cubic CaYIr4 (space group F-43m, #216), +3% (001) biaxial strain; WC; mean atomic volume 18 Å^3/atom
orthorhombic Pd5Ag3 (space group Cmmm, #65), uniaxially strained by +0.8% along [010]; DFT-PBEsol; mean atomic volume 15 Å^3/atom
Ti2TaN3 (space group I4/mmm); DFT-PBEsol; mean atomic volume 10 Å^3/atom
trigonal RbLiTiF6 (space group P312, #149); PET-MAD-S 1.6 (machine-learned potential); mean atomic volume 16 Å^3/atom
tetragonal W2NbIr (space group P4_2/mmc, #131); SevenNet-l3i5 (machine-learned potential); mean atomic volume 16 Å^3/atom
tetragonal WPtAg (space group P4/nmm, #129); r²SCAN+D3(BJ)-ATM+SOC; mean atomic volume 16 Å^3/atom
tetragonal YGaN2 (space group P-4m2, #115); AM05; mean atomic volume 15 Å^3/atom
triclinic Ag2In2SeSTe2 (space group P1, #1); DFT-PBEsol; mean atomic volume 29 Å^3/atom
tetragonal Ga2AlP2Sb (space group I-4m2, #119), external pressure of 1.5 GPa; PBEsol+D3(BJ); mean atomic volume 22 Å^3/atom
monoclinic Al3PAsSb (space group Cm, #8); DFT-PBEsol; mean atomic volume 24 Å^3/atom
rhombohedral Zn2TiGeO6 (space group R3, #146); PBE0+SOC; mean atomic volume 10 Å^3/atom
trigonal Cs2KNb3O9 (space group P3m1, #156); DFT (r2SCAN); mean atomic volume 15 Å^3/atom